Simulation summary

DFT (PBEsol) gives Rb2LiMnH6 (P-3m1) an aggregate shear-wave velocity VS of 1.949 km s⁻¹ and a Debye temperature ΘD from the average sound velocity of 264.9 K.
r2SCAN meta-GGA gives TaAu (Cmme) an aggregate shear-wave velocity VS of 1.337 km s⁻¹ and a Debye temperature ΘD from the average sound velocity of 173.6 K.
PET-MAD-S 1.6 (machine-learned potential) gives In₄P₂BiSb (Pm) (Pm order with 83% unlike pairs) an aggregate shear-wave velocity VS of 2.013 km s⁻¹ and a Debye temperature ΘD from the average sound velocity of 213.7 K.
HSE06 hybrid DFT gives Al3B3P4As2 (P3m1) an aggregate shear-wave velocity VS of 4.724 km s⁻¹ and a Debye temperature ΘD from the average sound velocity of 610.3 K.
PET-MAD-S 1.6+D3(BJ) (machine-learned potential) gives BaVAsO₆ (P-31m) an aggregate shear-wave velocity VS of 3.019 km s⁻¹ and a Debye temperature ΘD from the average sound velocity of 422.9 K.
HSE12 gives Sc₂ZnAl (P4/mmm) an aggregate shear-wave velocity VS of 3.754 km s⁻¹ and a Debye temperature ΘD from the average sound velocity of 463.8 K.
DFT (PBEsol) gives Li₃AuI₄ (Amm2) an aggregate shear-wave velocity VS of 1.044 km s⁻¹ and a Debye temperature ΘD from the average sound velocity of 110.8 K.
DFT (PBEsol) gives CoRhAs₂ (Pmc2₁) an aggregate shear-wave velocity VS of 2.914 km s⁻¹ and a Debye temperature ΘD from the average sound velocity of 401.8 K.
DFT (PBEsol) gives BaMoSe₃ (Pm-3m) (remark: doubtful) an aggregate shear-wave velocity VS of 2.095 km s⁻¹ and a Debye temperature ΘD from the average sound velocity of 239.9 K.
PET-MAD-S 1.6 (machine-learned potential) gives TaIrGe (P-43m) an aggregate shear-wave velocity VS of 1.959 km s⁻¹ and a Debye temperature ΘD from the average sound velocity of 245.8 K.
DFT (PBEsol) predicts that TlAuCdS₂ (P2/c) has an aggregate shear-wave velocity VS of 0.957 km s⁻¹ and a Debye temperature ΘD from the average sound velocity of 110.5 K.
DFT (PBEsol) predicts that CrFe5Si2 (I4/mmm) (on the lattice of CrFe5Al2) (remark: doubtful) has an aggregate shear-wave velocity VS of 3.676 km s⁻¹ and a Debye temperature ΘD from the average sound velocity of 549.0 K.
PET-MAD-S 1.6+D3(BJ) (machine-learned potential) predicts that BaCaHgP₂ (P1) (P1 order with 64% unlike pairs) has an aggregate shear-wave velocity VS of 2.071 km s⁻¹ and a Debye temperature ΘD from the average sound velocity of 230.2 K.
DFT (PBEsol) gives Np₂Rh₂Sn (P4/mbm) an aggregate shear-wave velocity VS of 1.582 km s⁻¹ and a Debye temperature ΘD from the average sound velocity of 196.6 K.
DFT (PBEsol) gives Al₄BP₅ (I-4m2) an aggregate shear-wave velocity VS of 4.604 km s⁻¹ and a Debye temperature ΘD from the average sound velocity of 576.4 K.
vdW-DF2 gives ZnBr₃ (C2) (remark: doubtful: it relaxed to a cell whose proportions differ from the given one's by over 8%) an aggregate shear-wave velocity VS of 1.291 km s⁻¹ and a Debye temperature ΘD from the average sound velocity of 132.0 K.